Within rev-vdW-DF2 on r²SCAN+rVV10 geometries, one Mn atom on suspended single-layer 1H-MoSe$_{2}$ with a vacancy cluster of one Mo plus its six nearest-neighbour Se atoms (remark: the same calculation in r2SCAN+rVV10 missed its lab check; the empty opening is metastable) is found to have an energy relative to the free atom (at the transition state for passing through) of -4.31 eV and an energy relative to an adatom on the pristine sheet (at the transition state for passing through) of -3.70 eV. Within HSE06+rVV10 on r²SCAN+rVV10 geometries, one Sn atom on free-standing single-layer 1T-PtSe$_{2}$ with one Pt atom removed (remark: the same calculation in r2SCAN+rVV10 missed its lab check; may not be converged; the atom pulls one of the sheet's from its place) is found to have an energy relative to the free atom (at the transition state for passing through) of -2.96 eV and an energy relative to an adatom on the pristine sheet (at the transition state for passing through) of -1.36 eV. atomic sulfur (one atom) on a free-standing pristine two-layer sheet of hexagonal SiO$_{2}$ was studied in RPBE-D3(0) on r²SCAN+rVV10 geometries (remark: r2SCAN+rVV10 missed the one such barrier measured; partly strain, at r2SCAN+rVV10's lattice constant), where its energy relative to the free atom (at the transition state for passing through) equals 0.84 eV. Within RPBE on r²SCAN+rVV10 geometries, one Fe atom on a free-standing octahedral (1T) PtS$_{2}$ monolayer missing one S atom from its upper face (remark: the same calculation in r2SCAN+rVV10 missed its lab check) is found to have an energy relative to the free atom (at the transition state for passing through) of -1.40 eV and an energy relative to an adatom on the pristine sheet (at the transition state for passing through) of 0.26 eV. one Nb atom on free-standing pristine monolayer 1H-MoTe2 was studied in r²SCAN+rVV10 (remark: this method missed its lab check; the top is a crossing of two electronic states), where its energy relative to the free atom (at the transition state for passing through) equals -1.38 eV and its energy relative to bulk Nb (at the transition state for passing through) equals 5.38 eV. Within HSE06+rVV10 on r²SCAN+rVV10 geometries, isolated Sn atom on substrate-free 1H-WS$_{2}$ single layer with two side-by-side through-thickness S divacancies (remark: the same calculation in r2SCAN+rVV10 missed its lab check) is found to have an energy relative to the free atom (at the transition state for passing through) of -0.78 eV and an energy relative to an adatom on the pristine sheet (at the transition state for passing through) of 0.21 eV. Within r²SCAN+rVV10, one Rh atom on a free-standing octahedral (1T) HfSe$_{2}$ monolayer missing one Se atom from its upper face (remark: this method missed its lab check; may not be converged) is found to have an energy relative to the free atom (at the transition state for passing through) of -4.74 eV, an energy relative to bulk Rh (at the transition state for passing through) of 1.05 eV and an energy relative to an adatom on the pristine sheet (at the transition state for passing through) of -0.64 eV. one Ti atom on suspended single-layer 1H-MoSe$_{2}$ with a vacancy cluster of one Mo plus its six nearest-neighbour Se atoms was studied in rev-vdW-DF2 on r²SCAN+rVV10 geometries (remark: the same calculation in r2SCAN+rVV10 missed its lab check; may not be converged; the empty opening is metastable), where its energy relative to the free atom (at the transition state for passing through) equals -6.94 eV and its energy relative to an adatom on the pristine sheet (at the transition state for passing through) equals -4.77 eV. one W atom on free-standing monolayer 1H-WS2 with a vacancy of one W and three of its S neighbours (cut from the upper face) was studied in r²SCAN+rVV10 (remark: this method missed its lab check; the top is a crossing of two electronic states), where its energy relative to the free atom (at the transition state for passing through) equals -8.39 eV, its energy relative to bulk W (at the transition state for passing through) equals -0.03 eV and its energy relative to an adatom on the pristine sheet (at the transition state for passing through) equals -6.97 eV. one Pb atom on free-standing monolayer 1T-ZrS2 with two S vacancies, one in each face and as close as they can be was studied in RPBE on r²SCAN+rVV10 geometries (remark: the same calculation in r2SCAN+rVV10 missed its lab check; may not be converged; the empty opening is metastable), where its energy relative to the free atom (at the transition state for passing through) equals -0.62 eV and its energy relative to an adatom on the pristine sheet (at the transition state for passing through) equals 1.38 eV. Within r²SCAN+rVV10, one Na atom on suspended single-layer 1H-MoTe$_{2}$ with one O substituting for Te on the upper side (remark: this method missed its lab check; a lower path may be missing) is found to have an energy relative to the free atom (at the transition state for passing through) of 2.33 eV, an energy relative to bulk Na (at the transition state for passing through) of 3.46 eV and an energy relative to an adatom on the pristine sheet (at the transition state for passing through) of 3.44 eV. isolated In atom on substrate-free 1H-WSe$_{2}$ single layer with two side-by-side through-thickness Se divacancies was studied in rev-vdW-DF2 on r²SCAN+rVV10 geometries (remark: the same calculation in r2SCAN+rVV10 missed its lab check; the highest hop lies on one face, not in the crossing), where its energy relative to the free atom (at the transition state for passing through) equals -1.13 eV and its energy relative to an adatom on the pristine sheet (at the transition state for passing through) equals -0.42 eV. Within rev-vdW-DF2 on r²SCAN+rVV10 geometries, single rhenium atom on free-standing graphene with a divacancy whose 4 rim carbons each carry one H (remark: the same calculation in r2SCAN+rVV10 missed its lab check; a second code binds it more weakly; the highest hop lies on one face, not in the crossing) is found to have an energy relative to the free atom (at the transition state for passing through) of -0.31 eV. Within HSE06-D3(BJ) on r²SCAN+rVV10 geometries, one C atom on free-standing monolayer h-BN with a divacancy (remark: r2SCAN+rVV10 missed the one such barrier measured; the top is a crossing of two spin states, not a saddle; partly strain, at r2SCAN+rVV10's lattice constant) is found to have an energy relative to the free atom (at the transition state for passing through) of -8.84 eV. one Ir atom on a free-standing octahedral (1T) PtSe$_{2}$ monolayer missing one Se atom from its upper face was studied in rev-vdW-DF2 on r²SCAN+rVV10 geometries (remark: the same calculation in r2SCAN+rVV10 missed its lab check; may not be converged), where its energy relative to the free atom (at the transition state for passing through) equals -2.73 eV and its energy relative to an adatom on the pristine sheet (at the transition state for passing through) equals 1.40 eV. free-standing h-BN monolayer with one hexagonal ring removed and its 6 rim atoms each terminated with one H, plus one Re adatom was studied in rev-vdW-DF2 on r²SCAN+rVV10 geometries (remark: the same calculation in r2SCAN+rVV10 missed its lab check; the path didn't fully converge; a second code binds it more weakly), where its energy relative to the free atom (at the transition state for passing through) equals -0.14 eV. Within RPBE-D3(0) on r²SCAN+rVV10 geometries, one nitrogen atom on free-standing single-layer hexagonal BN containing a single boron vacancy (remark: r2SCAN+rVV10 missed the one such barrier measured; changing places with one of the sheet's atoms may be far easier; partly strain, at r2SCAN+rVV10's lattice constant) is found to have an energy relative to the free atom (at the transition state for passing through) of -7.62 eV, an energy relative to ½ N2 (at the transition state for passing through) of -2.59 eV and an energy relative to an adatom on the pristine sheet (at the transition state for passing through) of -7.21 eV. single molybdenum atom on free-standing graphene with a divacancy whose 4 rim carbons each carry one H was studied in rev-vdW-DF2 on r²SCAN+rVV10 geometries (remark: the same calculation in r2SCAN+rVV10 missed its lab check), where its energy relative to the free atom (at the transition state for passing through) equals 1.54 eV and its energy relative to an adatom on the pristine sheet (at the transition state for passing through) equals 1.90 eV. Within rev-vdW-DF2 on r²SCAN+rVV10 geometries, Al adatom on free-standing 1H-MoS$_{2}$ monolayer with a MoS_3 vacancy cut from the upper face, one Mo removed with three of its S neighbours (remark: the same calculation in r2SCAN+rVV10 missed its lab check; the top is a crossing of two electronic states) is found to have an energy relative to the free atom (at the transition state for passing through) of -3.83 eV and an energy relative to an adatom on the pristine sheet (at the transition state for passing through) of -2.34 eV. Within r²SCAN+rVV10, one Al atom on free-standing monolayer 1T-SnS2 with one S vacancy in the upper face (remark: this method missed its lab check; may not be converged; the highest hop lies on one face, not in the crossing) is found to have an energy relative to the free atom (at the transition state for passing through) of -2.38 eV, an energy relative to bulk Al (at the transition state for passing through) of 1.36 eV and an energy relative to an adatom on the pristine sheet (at the transition state for passing through) of 1.24 eV. Within RPBE on r²SCAN+rVV10 geometries, one Bi atom on a free-standing trigonal-prismatic (1H) WS$_{2}$ monolayer lacking one S atom in the upper face and the S atom directly beneath it (remark: the same calculation in r2SCAN+rVV10 missed its lab check) is found to have an energy relative to the free atom (at the transition state for passing through) of 4.53 eV and an energy relative to an adatom on the pristine sheet (at the transition state for passing through) of 4.46 eV. isolated Cr atom on substrate-free 1H-WS$_{2}$ single layer with two side-by-side through-thickness S divacancies was studied in RPBE on r²SCAN+rVV10 geometries (remark: the same calculation in r2SCAN+rVV10 missed its lab check; a lower path may be missing), where its energy relative to the free atom (at the transition state for passing through) equals -0.09 eV and its energy relative to an adatom on the pristine sheet (at the transition state for passing through) equals 0.45 eV. isolated gallium atom on a free-standing hexagonal BN monolayer with a quadruple vacancy, formed by removing one B atom and the three atoms bonded to it was studied in HSE06+rVV10 on r²SCAN+rVV10 geometries (remark: the same calculation in r2SCAN+rVV10 missed its lab check; the top is a crossing of two electronic states), where its energy relative to the free atom (at the transition state for passing through) equals 1.42 eV and its energy relative to an adatom on the pristine sheet (at the transition state for passing through) equals 1.73 eV. Within rev-vdW-DF2 on r²SCAN+rVV10 geometries, one Li atom on a free-standing octahedral (1T) HfS$_{2}$ monolayer missing one S atom from its upper face (remark: the same calculation in r2SCAN+rVV10 missed its lab check) is found to have an energy relative to the free atom (at the transition state for passing through) of -0.50 eV and an energy relative to an adatom on the pristine sheet (at the transition state for passing through) of 2.33 eV.